DFT results

| Crystal | Space group | Functional | Formation energy from the elements [eV per atom] |
|---|---|---|---|
| Cd<sub>5</sub>SSe<sub>4</sub> | I-4m2, no. 119 | HSE06 hybrid DFT | -0.77 |